Calculated properties

When Zr4CuAl7 [P-3m1, No. 164] is calculated with DFT-r2SCAN, the ΔEf is -0.59 eV per atom.